According to r²SCAN, MnCo4In (space group F-43m, No. 216) has an interband imaginary permittivity ε″ at 0.5 eV of 135, an interband imaginary permittivity ε″ at 0.75 eV of 46, an interband imaginary permittivity ε″ at 1 eV of 28, an interband imaginary permittivity ε″ at 1.25 eV of 23, an interband imaginary permittivity ε″ at 1.5 eV of 15 and an interband imaginary permittivity ε″ at 2 eV of 17.
According to r²SCAN, Li2S2 (space group P42/mnm, No. 136) has a calculated min. direct gap of 2.57 eV.
At the r²SCAN level, PuNi3-type NdIr3 shows a bandwidth of hyperbolic dispersion of 0.00 eV and an interband ε2 averaged over 800–2500 nm of 58.
At the r2SCAN+rVV10 level, KLiHg2Cl6 (space group R-3) shows a hole eff. mass (ab plane) of 2.9 m_e.
At the r²SCAN level, Mo2Fe5SiB2 (space group P4/mbm, No. 127) shows a minimum iron–boron bond distance d_min of 2.05 Å, a minimum iron–silicon bond distance d_min of 2.37 Å and a minimum molybdenum–boron bond distance d_min of 2.43 Å.
According to r2SCAN+U, NaSr3MoO6 (space group C2/c, No. 15) has a main component Vzz of the EFG tensor at Na of -1.65 ×10²¹ V/m², an asymmetry parameter η of the Na EFG tensor of 0.04, a magnitude of the Na quadrupole coupling constant of 4.14 MHz, a highest Na NQR frequency of 2.07 MHz, a main component Vzz of the EFG tensor at Mo of 9.87 ×10²¹ V/m² and an asymmetry parameter η of the Mo EFG tensor of 0.36.
At the r²SCAN level, V2MoRu (space group P4/mmm, No. 123) shows an unscreened plasma energy of the conduction electrons of 5.04 eV, a smallest principal value of unscreened ħω_p of 4.97 eV, a lowest plasmon frequency of 11.12 eV, a quasi-static Q_LSPR (−ε1/ε2) at 633 nm of 0.07, a fraction of incident sunlight absorbed by an opaque specimen of 34 % and a luminous transmittance T_lum for a 10 nm thin film of 12 %.
At the r²SCAN level, Pa2O4S (space group R-3m) shows a minimum protactinium–oxygen bond distance d_min of 2.20 Å and a minimum oxygen–sulfur bond distance d_min of 3.00 Å.
At the r2SCAN+U level, Li3Mn4O8 (space group C2/m, No. 12) shows a formation energy of -2.10 eV/atom.
According to r²SCAN, SrPdZn2Al (space group Imm2) has a main component Vzz of the EFG tensor at Sr of 3.32 ×10²¹ V/m², an asymmetry parameter η of the Sr EFG tensor of 0.46, a magnitude of the Sr quadrupole coupling constant of 24.5 MHz, a highest Sr NQR frequency of 4.01 MHz, a main component Vzz of the EFG tensor at Pd of -2.92 ×10²¹ V/m² and an asymmetry parameter η of the Pd EFG tensor of 0.35.
According to r²SCAN, Ti5Sn2P2 (space group Cmce) has a formation energy of -0.83 eV/atom.
According to r²SCAN, Y3Ga2Ge2 (space group C2/m, No. 12) has an elastic tensor component C44 of 66.9 GPa, an elastic tensor component C55 of 38.2 GPa, an elastic tensor component C66 of 52.6 GPa, an elastic tensor component C15 of 10.5 GPa, an elastic tensor component C25 of -8.1 GPa and an elastic tensor component C35 of 28.7 GPa.